First-principles data

We ran r²SCAN+rVV10 on CaMn2P2 in P-3m1 and found that its theoretical band gap is 0.07 eV. We ran r²SCAN+rVV10 on CsCuI4 (cesium copper iodide) in Cm, monoclinic and found that its lowest plasma energy ħω_p over all polarisations is 0.05 eV, its α_sol (flat surface) is 65 %, its localized surface plasmon resonance quality factor −ε1/ε2 at 633 nm is 0.00 and its optical reflectance for 633 nm light is 34 %. In the lab, Tl2SnS3 (C2/m) shows a band gap of 1.44 eV (monoclinic). We ran HSE06 with spin-orbit coupling on Tl2SnS3 in C2/m and found that its theoretical band gap is 1.17 eV. When thorium tritelluride (ThTe3) in Cmcm, orthorhombic is calculated with r²SCAN+rVV10, for the best-conducting or the mean polarisation (remark: above a zero of ε1 at 1.97 eV that is too damped to count), the energy of the lowest-lying plasmon mode for the most conducting or the mean polarization is 16.20 eV. When intermetallic Pt2GaAl2 in P-3m1, trigonal is calculated with phonons alone in r²SCAN, at 300 K, the r2SCAN electron mean free path at room temperature is 24.2 nm. We ran r²SCAN, of the electrons alone, at long wavelengths on NbO2(ClO2) in C2 and found that its Δn is 0.216 and its index of refraction is 2.134. When intermetallic Sr3In in Fm-3m, cubic is calculated with DFT-r2SCAN, the width of the photon-energy range with indefinite permittivity is 0.00 eV, the chroma in the L*a*b* color space is 7, the L* is 77, the CIE a* is 6, the b* is -3 and the lowest plasma energy ħω_p over all polarisations is 2.81 eV. When ZrRuSb (zirconium ruthenium antimonide) in F-43m, cubic is calculated with r²SCAN with the coupling to phonons, the r2SCAN Sommerfeld coefficient is 16.39 mJ/(mol K²). We ran DFT-r2SCAN on intermetallic Hf6RuBe22 in Fm-3m, cubic and found that its maximum zone-center phonon frequency without the nonanalytic correction is 636 cm^-1 and its wavenumber of the softest optical phonon is -62 cm^-1. We ran r²SCAN+rVV10 on Y3H2S3 in I4/mmm and found that its width of the photon-energy range with indefinite permittivity is 0.11 eV, its chroma in the L*a*b* color space is 10, its L* is 42, its CIE a* is 0.00, its b* is -10 and its lowest plasma energy ħω_p over all polarisations is 1.08 eV. We ran DFT-HSE06 on BiNiNbO5 (bismuth nickel niobium oxide) in Pm, monoclinic and found that its theoretical min. direct gap is 3.05 eV. We ran DFT-r2SCAN on intermetallic Sr3CaPd in Pm-3m, cubic and found that its calculated density is 3.09 g/cc, its cohesive energy is 2.58 eV atom⁻¹ and its D(EF) is 0.645 per eV per atom. We ran DFT-r2SCAN on Sr3Co(CN)3 in P63/m and found that its calculated density is 3.78 g/cc, its formation energy ΔEcp relative to the most competing phases is -100 meV atom⁻¹ and its cohesive energy is 5.47 eV atom⁻¹. When ordered BaHf0.5Zr0.5O3 in P4/mmm, tetragonal is calculated with DFT-r2SCAN, the theoretical min. direct gap is 3.98 eV. When N2S3O in Cc, monoclinic is calculated with DFT-HSE06, the theoretical band gap is 3.07 eV. When Tl2CdSiTe4 in I-42m, tetragonal is calculated with DFT-PBEsol, the magnetic moment is 0.00 μB/atom. We ran r²SCAN+rVV10 on Ra3BaI8 (radium barium iodide) in Pm-3m, cubic and found that its calculated density is 5.17 g/cc, its formation energy ΔEcp relative to the most competing phases is 34 meV atom⁻¹ and its cohesive energy is 3.61 eV atom⁻¹. When lithium tetrachloroiodate (LiICl4) in P4/n, tetragonal is calculated with r²SCAN+D4, the volume is 26.4 Å3/atom. We ran DFT-r2SCAN on BaAg2MgV2O8 in P-3, trigonal and found that its electronic dielectric constant is 4.21, its lowest zone-centre optical mode frequency is 51 cm^-1 and its highest Γ-point phonon frequency including LO–TO splitting is 930 cm^-1. We ran DFT-HSE06 on Rb2Al2Sb2O7 in P-3m1 and found that its theoretical min. direct gap is 4.81 eV. When Ra2MgF6 in Fm-3m is calculated with DFT-r2SCAN, the static dielectric constant κ is 12.9. When Li2CuTaO4 (lithium copper tantalum oxide) in P2/c, monoclinic is calculated with DFT-r2SCAN, the volume is 10.6 Å3/atom. Measurements on Cs2GeCl6 (Fm-3m) find a formation enthalpy of -1.671 eV/atom (single crystal, 298 K). When cesium hexachlorogermanate (Cs2GeCl6) in Fm-3m, cubic is calculated with r²SCAN+rVV10, the formation energy is -1.74 eV atom⁻¹. We ran r²SCAN+rVV10 on ClO3F in R3m, rhombohedral and found that its formation energy is -0.19 eV atom⁻¹.